Computed values

1. W3NbS7Se [P3m1], -1.5% biaxial strain in the (0001) plane: optB88-vdW electronic DOS in a window of about ±0.4 eV centered on the Fermi energy 0.216 states/eV per atom
2. NiPd5Co6 [Immm]: r2SCAN electronic DOS in a window of about ±0.4 eV centered on the Fermi energy 0.807 states/eV per atom, electron spin polarization in an energy window around E_F -67.07 %, highest spin magnetic moment among all atomic sites 2.154 μB
3. Ni8Pt2Co [C2/m], -1% biaxial strain in the (010) plane: HSE06 electronic DOS in a window of about ±0.4 eV centered on the Fermi energy 0.314 states/eV per atom, electron spin polarization in an energy window around E_F -30.84 %, highest spin magnetic moment among all atomic sites 2.149 μB
4. Al11Cr4 [P-1], at 4 GPa: r2SCAN (remark: doubtful: the cells may differ in a second way, such as a distortion that only some of them made, so their differences needn't come from the stated change) electronic DOS in a window of about ±0.4 eV centered on the Fermi energy 0.403 states/eV per atom, electron spin polarization in an energy window around E_F -24.20 %, highest spin magnetic moment among all atomic sites 1.328 μB
5. GaMg2 [P-62c], at 4 GPa: AM05 (remark: doubtful: the cell's symmetry or starting geometry may have kept it from a lower structure) electronic DOS in a window of about ±0.4 eV centered on the Fermi energy 0.330 states/eV per atom
6. Pd2PTe3 [P-3m1], on the lattice of Pd2AsTe3: rVV10 electronic DOS in a window of about ±0.4 eV centered on the Fermi energy 0.417 states/eV per atom
7. Pd6Sc3Lu2Y [Immm], +0.5% uniaxial strain along [001]: r2SCAN electronic DOS in a window of about ±0.4 eV centered on the Fermi energy 0.600 states/eV per atom, strain energy per atom 0.158 meV per atom, applied uniaxial stress (σ > 0 for tension) 0.501 GPa
8. Rh6NdGe4 [P-6m2]: r2SCAN electronic DOS in a window of about ±0.4 eV centered on the Fermi energy 0.399 states/eV per atom
9. Co3NiSi8 [Cmmm], -0.8% biaxial strain in the (001) plane: TPSS electronic DOS in a window of about ±0.4 eV centered on the Fermi energy 0.275 states/eV per atom
10. RuW11 [Immm]: r2SCAN electronic DOS in a window of about ±0.4 eV centered on the Fermi energy 0.627 states/eV per atom
11. TaW3S2Se4Te2 [P3m1]: r2SCAN+D3(BJ) electronic DOS in a window of about ±0.4 eV centered on the Fermi energy 0.192 states/eV per atom
12. Au4Y3As4 [Immm]: LDA electronic DOS in a window of about ±0.4 eV centered on the Fermi energy 0.411 states/eV per atom